First-principles data

We ran r²SCAN+D3(BJ) on InTaSe₄ (P-6m2) (0.5 GPa) and found that its lattice parameter a is 3.538 Å, its c lattice constant is 12.92 Å, its ρ_calc is 7.250 g/cm^3, its average nearest-neighbor distance is 2.667 Å, its shortest Se–X distance (X in the first shell) is 2.618 Å and its largest Se–ligand distance in the first coordination shell is 2.717 Å.